Calculated properties

rutile SnO₂, Sb atom occupying a Sn lattice site adjacent to a N atom occupying an O lattice site, charge +1, spin 1/2, about Cs symmetry, nucleus: N with 1 Sb at 2.07 Å and 2 Sn at 2.14 Å, part of the defect and with the most spin by HSE06 -> p-orbital spin population in the atom's PAW sphere 0.590 electrons
CH₃O(ads) on Rh(211) (1.7 CH3C5H4/nm² preadsorbed), in-plane cell area 1.78 nm² by optB88-vdW//rev-vdW-DF2 (remark: the same calculation in rev-vdW-DF2 missed its lab check on clean surfaces; the layer has a lower arrangement that the search missed; the clean surface's cell may differ in width) -> coverage-induced change in adsorption energy from the clean surface (positive if weaker) 0.07 eV
F-terminated Ge(111) (one F per surface Ge atom), etch step H(g) → H (on the site's neighbour Ge), with the surface's Ge-Ge parted (the first reaction of H• near the Ge-Ge back bond of (*Ge)2GeF2; once the site has reacted with 1 F2), simulation cell of 1.25 nm² by HSE06-D3(BJ)//r2SCAN+rVV10 (remark: an adsorbed atom starts beneath the surface; its k-points omit Γ, so the gap may be too wide) -> computed electronic band gap of the thin slab prior to the step, with surface states included 1.84 eV, position of the slab's highest filled level prior to reaction, with the vacuum level set to zero -7.89 eV, slab LUMO energy vs. vacuum before the reaction step -6.05 eV, computed thin-slab energy gap with the products still on the surface, taking surface states into account 0.88 eV
bare Co(0001) slab, Si atom (in SiH3; bonded to 3 H, and to 3 Co of the surface) of the adsorbed product of the step SiH3(NiPr2) → SiH3* + NiPr2*, surface concentration Γ = 1.19 nm⁻² by r2SCAN ΔSCF on r2SCAN+rVV10 geometries (remark: its lab check passed, but had no case like this; the product may have lower forms) -> Si 2p3/2 BE (vs. EF, one-point calibration to experiment) 99.66 eV
amorphous In-Ga-Zn-O (In:Ga:Zn = 1:2:1), O atom (bonded to 2 In and 1 Ga; 3.82 Å from the defect) at interstitial H (charge -1; as a hydroxyl; nearest metals In at 2.7 Å, In at 2.9 Å, Ga at 3.1 Å, Ga at 3.2 Å and In at 3.2 Å) by r²SCAN (remark: such values missed their lab check; a learned potential made the glass; metals trap two of the electrons, and in HSE06 such forms are almost never as stable as charge +1; includes a lasting rearrangement of the glass) -> C_Q (e²qQ/h) of ¹⁷O 3.70 MHz, electric-field-gradient (EFG) asymmetry η 0.27
bare Si(111), with adatoms and rest atoms (2×2), C atom (in CH3In; bonded to 3 H and In) of reacted InMe3 (split into CH3In (on Si) and 2 × CH3 (on Si)), coverage 0.65 per nm² by HSE06 ΔSCF on r2SCAN+rVV10 geometries (remark: its lab check passed, but had no case like this; the real surface's full reconstruction is left out; other products may be lower) -> C 1s core ionization energy (relative to the vacuum level of the surface with no adsorbate, calibrated using one experimental peak) 288.11 eV
hydroxylated monoclinic-phase HfO₂(001) at 7.6 bridging OH per nm², reaction O-H* + O-BCl2* → (O)2BCl* + HCl (later ligand exchange; following O-H* + BCl3 → O-BCl2* + HCl; the grafted B is bonded to two O of the surface), in-plane supercell area of 1.06 nm² by r2SCAN+rVV10 (remark: the saddle covers only part of the step) -> change in the slab's outward dipole per supercell on going from the initial surface to the saddle point -0.08 e Å
V_O near the m-ZrO₂(001)/a-SiO₂ interface, layer: amorphous SiO₂, distance from interface 2: 0.6 Å, bonded atoms: 1 Si + 1 Zr by HSE06 (remark: one site in one model; not converged with the cell's size; this method missed its lab check; includes rebonding) -> ΔQ = (Σ mi ΔR_i²)^½ between charge states +2 and 0 13.9 amu^½ Å
MgO, Cu atom occupying a Mg lattice site, charge +1, spin 1, about Oh symmetry, nucleus: Mg with 6 O at 2.08 to 2.11 Å, 2.98 Å from the atom with the most spin, mean of 12 alike by HSE06 (remark: the sign means little, as η is near 1) -> ²⁵Mg quadrupolar coupling constant CQ -1.00 MHz, EFG asymmetry (Vxx − Vyy)/Vzz 0.92
thermal Mo(C₆H₆)₂/SiHCl₃/H₂ ALD of MoSi₂ on tetragonal MoSi₂(110) with Mo/Si termination, doses: 10 Pa for 2 s then 100 Pa for 10 s then 100 Pa for 10 s, with 5 s purges by a mean-field microkinetic model on r2SCAN+rVV10//rev-vdW-DF2 (worse than guessing on published processes) (remark: this model missed its lab check; the model has no sink for the precursor's carbon, so any that stays limits growth; some by-products' volatility is assumed; self-limited growth, with solid SiC favoured) -> net growth per cycle (GPC) of Mo at 400 °C 0.46 atoms/nm², net growth per cycle (GPC) of Si at 400 °C 0.92 atoms/nm²
solid Mn(C12H28NP2S2)2 (C12H28NP2S2 has SMILES CC(C)P(=S)(N=P([S-])(C(C)C)C(C)C)C(C)C), molecular solid crystallizing in P-1, primitive cell containing 2 formula units by r2SCAN+rVV10//rev-vdW-DF2 (remark: the same calculation in rev-vdW-DF2 missed its lab check on differences between like compounds) -> E_sub (no ZPE or thermal corrections) 212.9 kJ mol⁻¹, enthalpy of sublimation at 298 K, estimated as the static sublimation energy minus 2RT 207.9 kJ mol⁻¹
a-SiO₂ surface at a coverage of 4.1 OH/nm², band of the O-H stretch of hydrogen-bonded OH bonded to Si (one mode per cell) at the reacting site before the step O-H* + (O)2MoCl3* → (O)3MoCl2* + HCl (earlier: MoCl5 binds at O-H and loses Cl as HCl, then the grafted group loses Cl as HCl to another O-H), in-plane cell area of 1.5 nm² by r2SCAN+rVV10 (remark: one small patch, and a learned potential made the glass; noisy force constants) -> Cartesian IFC between the bonded atoms in the bond direction 44.5 eV/Å²
amorphous In-Ga-Zn-O (In:Ga:Zn = 1:4:1), O vacancy with one H 3.7 Å away (charge 0; as H on metal; the missing O was bonded to 3 Ga; the metals nearest to the vacant site are Ga at 1.5 Å, Zn at 2.1 Å, Ga at 2.6 Å, Ga at 3.1 Å and In at 4.0 Å) by HSE06 (remark: not checked against measurements; a learned potential made the glass; a separate and much higher structure than the next lower charge's) -> energy relative to the average of the two neighboring charge states (positive if this form is never stable) 1.72 eV
aqueous cleavage of the Ge-Ge bond of Ge(OH)-Ge at a corner of a ten-atom germanium cage capped with H, as on a (111) face (a cluster model of germanium), by HF₂⁻, 3 additional explicit water molecules, 1 M etchant, associative pathway, not the lowest path found by PBE0-D3(BJ)/SMD//B3LYP-D4 (remark: this method missed its lab check; rough, as a constrained structure stands in for a saddle; ωB97M-V's barriers for Ge and SiGe are far above those from measured etch rates) -> effective activation Gibbs energy at 25 °C (maximum rise above the lowest preceding minimum, reactants included) 133.8 kJ mol⁻¹
a-Ga-Zn-O (cation ratio Ga:Zn = 1:2), Zn atom (neighbours O at 1.89, 1.92, 2.04 and 2.06 Å; nearest metal Zn at 2.51 Å; 1.93 Å from the defect) at an O vacancy (charge +2; the missing O was bonded to 1 Ga and 2 Zn; nearest metals Zn at 1.9 Å, Ga at 2.2 Å, Zn at 2.6 Å, Ga at 3.2 Å and Ga at 3.9 Å) by r2SCAN ΔSCF (remark: not checked against measurements; a learned potential made the glass; includes a lasting rearrangement of the glass; without the cell's charged background, about 0.2 eV higher per unit of positive charge) -> EB(Zn 2p) − ⟨EB(Zn 2p, defect-free film)⟩ 0.57 eV
AlH(CH₃)₂* → AlH(CH₃)* + CH₃* on F-precovered, Al-terminated Al₃Ti(110) (15.0 F/nm²), in-plane cell area 1.4 nm² by optB88-vdW//rev-vdW-DF2 (remark: the same calculation in rev-vdW-DF2 missed its lab check on clean surfaces' barriers; the layer has a lower arrangement that the search missed; the barrier may be too high, as the path starts above the reactants' lowest state; the saddle has no imaginary mode on a rigid slab; the surface itself rearranges; the layer rearranges into a higher form than its reference, and a lower one may exist; may include a further rebuilding of the surface; the saddle is mainly another motion than the bond's breaking) -> ETS relative to the gas-phase reactant 0.48 eV